{"compound": "B3P2As", "space_group": "I-4m2, No. 119", "system": "under uniaxial strain of -1% in the [100] direction", "method": "PBEsol", "lowest optical phonon at the zone centre (negative if imaginary) [cm⁻¹]": 208.4}
{"compound": "PtNiGeSi", "space_group": "Pm", "method": "MACE-MPA-0 (machine-learned potential)", "lowest optical phonon at the zone centre (negative if imaginary) [cm⁻¹]": 68.38}